Q: What does r2SCAN give for SrAl3Ge2 in P4/nmm?
A: The heat of formation is -0.32 eV per atom.

Task: estimate the r2SCAN+rVV10 result for Mg1 Mo2 Se6 W1 in P-1.
Answer: heat of formation -0.75 eV per atom

Q: What does r2SCAN give for BiThPaO6 in Imm2?
A: The heat of formation is -3.28 eV per atom.

Q: What does r2SCAN+U give for O8 P2 V3 in C2/m?
A: The heat of formation is -2.44 eV per atom.